Computed values

Th2S3-type Ti2O3 (space group Pnma), (100) surface, 3.9 Å film / LDA+U / ionization potential (IP) 4.57 eV
IPZr, isolated sheet / r²SCAN+rVV10 (remark: doubtful) / ionization potential (IP) 6.84 eV
PbFCl-type BrCaH, isolated sheet, 3 monolayers / r²SCAN+D3(BJ) / ionization potential (IP) 7.15 eV
rhombohedral CdPbSSe (space group R3m, No. 160), (11-20) slab, thickness t = 10.6 Å / DFT-PBE / ionization potential (IP) 5.21 eV
orthorhombic AlClO (space group Pmmn, No. 59), isolated sheet, 2 monolayers / DFT (LDA) / ionization potential (IP) 7.99 eV
orthorhombic CuLiS2 (space group Pnnm, No. 58), (100) slab, thickness t = 11.7 Å / PBE+D3(BJ) / ionization potential (IP) 5.85 eV
orthorhombic MgN2Si, (010) slab, thickness t = 9.7 Å / DFT-PBEsol (remark: doubtful: the k-points may have missed a band edge, or a crossing of bands) / ionization potential (IP) 5.54 eV
MoSe4W, isolated sheet / DFT-r2SCAN / ionization potential (IP) 5.39 eV